substitutional P on Ni sites at the Σ11 (113)[1-10] symmetric tilt grain boundary of fluorite-type NiSi2, one solute atom per 0.72 nm²
functional: DFT-PBEsol
remark: not checked against measurements
minimum segregation energy over all sites, relative to a substitutional site in bulk NiSi2 (negative if bound): -1.19 eV